compound	system	theory	remark	result
bare (100) face of TiN	reaction [C6H5N]H* + Mn(iPr-amd)2 → [C6H5N]Mn(iPr-amd)* + HiPr-amd (Mn(iPr-amd)2 = bis(N,N'-diisopropylacetamidinato)manganese) at a full inhibitor layer of aniline (bound by aniline → C6H6N* + ½ H2; 4.5 per nm²), less one molecule per cell,, 10 Pa gas pressure, 1.78 nm² cell	transition-state theory on rev-vdW-DF2//r2SCAN+rVV10	not checked against measurements; a higher saddle may lie on the way; an unconfirmed saddle; the separated products may be too high; with estimated vibrations	log10 of the net rate per site in s⁻¹, ignoring competing reactions (150 °C) -33.4; log10 of the net rate per site in s⁻¹, ignoring competing reactions (250 °C) -27.9; log10 of the net rate per site in s⁻¹, ignoring competing reactions (350 °C) -24.2
methylated a-SiO<sub>2</sub> representing SiOCH, with surface densities of 2.8 nm⁻² for Si-CH<sub>3</sub> and 1.4 nm⁻² for OH	reaction OH* + Si(OH)(OtBu)3 → C12H27O4Si* + H2O (Si(OH)(OtBu)3 = tris(tert-butoxy)(hydroxy)silane) at a full inhibitor layer of (dimethylamino)trimethylsilane (bound by SiMe3(NMe2) + H* → SiC3H9* + C2H7N; 0.7 per nm²), 10 Pa gas pressure, 1.45 nm² cell	transition-state theory on ωB97M-V//r2SCAN+rVV10	not checked against measurements; one patch of a glass that a learned potential made; the slab may have a lower form; with estimated vibrations	Arrhenius activation energy of the reaction from the adsorbed state (250 °C) 1.79 eV; log10 of the rate constant of the reaction from the adsorbed state in s⁻¹ (250 °C) -5.1; log10 of the reverse rate constant in s⁻¹ (250 °C) 8.1; log10 of the reaction probability per collision (250 °C) -15.9
amorphous HfO<sub>2</sub> with 6.7 OH/nm²	reaction Hf(NMe2)4 → HfC8H24N4(H)* (in which the surface's O-H bond parts, with what it took from the surface in brackets; Hf(NMe2)4 = tetrakis(dimethylamido)hafnium) at a full inhibitor layer of octylphosphonic acid (bound by OctPO3H2 + OH* → PC8H17O3* + H* + H2O; 5.0 per nm²), less one molecule per cell,, simulation cell cross-section 1.19 nm²	HSE06-D3(BJ)//r2SCAN+rVV10	not checked against measurements; from a constrained structure, not a true saddle; one patch of a glass that a learned potential made; the reference layer relaxed to a lower form	transition-state energy (relative to the separated reactants) 3.13 eV; activation barrier (from the adsorbed state) 3.89 eV
Cu(111) (clean surface)	H2O adsorbed on a full inhibitor layer of 1,3-dimethylimidazol-2-ylidene (bound by IMe → C5H7N2* + ½ H2; 3.4 per nm²), simulation cell cross-section 1.48 nm²	r2SCAN+rVV10	-	shortest distance from the molecule's H to the surface's H 1.87 Å; net Bader charge of the adsorbed molecule -0.04 e
W(110) (clean surface)	WF6 adsorbed on a full inhibitor layer of butanethiol (bound by BuSH → C4H9S* + ½ H2; 6.1 per nm²), less one molecule per cell,, simulation cell cross-section 1.48 nm²	r2SCAN+rVV10	the inhibitors move aside, over an unknown barrier; the reference layer relaxed to a lower form	shortest distance from the molecule's F to the surface's W 2.07 Å; shortest distance from the molecule's W to the surface's W 2.83 Å; height of the precursor's W above the undisturbed layer's top heavy atom -4.7 Å; net Bader charge of the adsorbed molecule -1.88 e
Ru(10-10) (clean surface)	reaction [C6H5N]H* + Hf(NMe2)4 → [C6H5N]Hf(NMe2)3* + HNMe2 (Hf(NMe2)4 = tetrakis(dimethylamido)hafnium) at a full inhibitor layer of aniline (bound by aniline → C6H6N* + ½ H2; 3.3 per nm²), 10 Pa gas pressure, 0.92 nm² cell	transition-state theory on rev-vdW-DF2//r2SCAN+rVV10	not checked against measurements; crowded by its periodic images; its electronic state is in doubt; r2SCAN+rVV10's magnetism here may be an artefact; with estimated vibrations	log10 of the net rate per site in s⁻¹, ignoring competing reactions (150 °C) -14.4; log10 of the net rate per site in s⁻¹, ignoring competing reactions (250 °C) -13.0; log10 of the net rate per site in s⁻¹, ignoring competing reactions (350 °C) -12.0